Computed values

ordered Mg0.4Cd0.6S0.8Te0.2 in R3m / PET-OMat-S (machine-learned potential) / minimum optical phonon frequency ω_min at the Γ point (imaginary modes negative): 27.44 cm^-1
IrRu4Ag3 in P3m1 / PET-OMat-S (machine-learned potential) / minimum optical phonon frequency ω_min at the Γ point (imaginary modes negative): 30.72 cm^-1
Cs2CuBrCl6 in I4/mmm / PET-OMAD-S (machine-learned potential) / minimum optical phonon frequency ω_min at the Γ point (imaginary modes negative): 30.83 cm^-1
Mn5Ge in P-62m / MACE-MPA-0 (machine-learned potential) / minimum optical phonon frequency ω_min at the Γ point (imaginary modes negative): 89.26 cm^-1
NiPdAu7 in P-31m / PET-OMat-S (machine-learned potential) / minimum optical phonon frequency ω_min at the Γ point (imaginary modes negative): 26.26 cm^-1
Ba2GeS3 in C2/c / PBEsol / minimum optical phonon frequency ω_min at the Γ point (imaginary modes negative): -91.91 cm^-1 / optical absorption threshold at 10 per micron: 2.597 eV / reflectivity R(λ = 589 nm): 27.12 % / 589 nm refractive index: 3.174 / imaginary part of the refractive index at 589 nm: 0.002 / imaginary part of the refractive index at 193 nm: 1.594
AuCu3-type YSn3 / WC / minimum optical phonon frequency ω_min at the Γ point (imaginary modes negative): 73.98 cm^-1
KAu3S2 in R-3m / vdW-DF-C09 / minimum optical phonon frequency ω_min at the Γ point (imaginary modes negative): 75.72 cm^-1